Within PBEsol, Hf on the Zr site (HfZr) in NiCoZrSi2 [I-4m2] (sublattice concentration 1/5) (remark: doubtful) is found to have a total magnetic moment per cell of 3.004 μ_B. Within PBE0, Cd substituting for Ga (next to 1 In and 3 Se) in In2Ga2Se3Te [P3m1] (1 in 8) (remark: doubtful) is found to have a total magnetic moment per cell of 0.500 μ_B and a maximum local spin moment of 0.043 μ_B. Within PBE, a neutral N vacancy in Al6C3N2 [R-3m] (33-atom cell) (remark: doubtful) is found to have a total magnetic moment per cell of 0.052 μ_B and a maximum local spin moment of 0.002 μ_B. Within vdW-DF, O substituting for N (site 6 of 8) in SnSi5N8 [Pm] (1 in 16) (remark: doubtful: the moment doesn't fit the electron count, so bands are partly filled on this k-mesh) is found to have a total magnetic moment per cell of 0.833 μ_B and a maximum local spin moment of 0.170 μ_B. Within r2SCAN, a neutral vacant Cr site (VCr) in Cr2ZnO4 [I4_1/amd] (cell size N_atoms = 28) is found to have a total magnetic moment per cell of 2 μ_B and a maximum local spin moment of 2.409 μ_B. Within PBEsol+D3(BJ)-ATM, a neutral vacant Ga site (VGa) in delafossite GaCuO2 (cell size N_atoms = 28) is found to have a total magnetic moment per cell of 2.973 μ_B and a maximum local spin moment of 0.249 μ_B. A neutral vacant Sc site (VSc) (site 3 of 3) in ordered Sc0.6Ga0.2Al0.2N [Cm] (cell size N_atoms = 30) was studied in LAK (remark: doubtful: the moment doesn't fit the electron count, so bands are partly filled on this k-mesh), where its total magnetic moment per cell equals 2.065 μ_B and its maximum local spin moment equals 0.537 μ_B. S on the N site (SN) (next to 2 Ge and 1 Si) in ordered Ge1.5Si1.5N4 [P-6] (sublattice concentration 1/16) was studied in PBEsol (remark: doubtful: the moment doesn't fit the electron count, so bands are partly filled on this k-mesh), where its total magnetic moment per cell equals 0.842 μ_B and its maximum local spin moment equals 0.173 μ_B. Within revPBE, a neutral vacant Mg site (VMg) (site 2 of 2) in ordered MgSn0.5Si0.5N2 [I-4] (cell size N_atoms = 32) is found to have a total magnetic moment per cell of 2 μ_B and a maximum local spin moment of 0.457 μ_B. Within HSE06, a neutral vacant Ag site (VAg) in Ag2Na3Cl5 [Immm] (cell size N_atoms = 30) (remark: doubtful) is found to have a total magnetic moment per cell of 1 μ_B. Within PBE, a neutral vacant N site (VN) in NiN2O6 [Pa-3] (cell size N_atoms = 36) is found to have a total magnetic moment per cell of 9 μ_B and a maximum local spin moment of 1.585 μ_B. A neutral Bi vacancy in K2Hg2BiSb [P-6m2] (24-atom cell) was studied in HSE06+D3(BJ) (remark: doubtful), where its total magnetic moment per cell equals 0.500 μ_B and its maximum local spin moment equals 0.061 μ_B. Within PBEsol, a neutral Sn vacancy (site 1 of 3) in Sn3Ge5 [P3m1] (32-atom cell) (remark: doubtful) is found to have a total magnetic moment per cell of 0.000 μ_B. Vanadium on the Sn site in ZrSnS2Se2 [P3m1] (sublattice concentration 1/4) was studied in rev-vdW-DF2 (remark: doubtful: the moment doesn't fit the electron count, so bands are partly filled on this k-mesh), where its total magnetic moment per cell equals 0.831 μ_B and its maximum local spin moment equals 0.760 μ_B. Al on the Mg site (AlMg) (site 2 of 3) in ordered Mg0.5Zn0.5O [P3m1] (x_Al = 16.7%) was studied in LDA+U (remark: doubtful), where its total magnetic moment per cell equals 0.145 μ_B and its maximum local spin moment equals 0.024 μ_B. Within r2SCAN, Sb on the S site (SbS) in cinnabar (HgS) (sublattice concentration 1/12) is found to have a total magnetic moment per cell of 0.999 μ_B and a maximum local spin moment of 0.289 μ_B.